Simulation summary

Within HSE, a B(i) center in diamond-cubic Ge (q = -1) (remark: rough, as its electronic state depends on the k-points) is found to have a shortest B–Ge interatomic distance of 2.01 Å, a k_stretch(B–Ge) for the nearest Ge of 11.4 eV/Å², a d(B–Ge) for the 2nd closest Ge atom of 2.06 Å, a bond-stretching force constant between boron and its 2nd closest germanium atom of 9.0 eV/Å², a B–Ge distance (3rd to 4th nearest Ge atoms) of 2.15 Å and a B–Ge stretching force constant for the 3rd to 4th nearest Ge atoms of 4.9 eV/Å².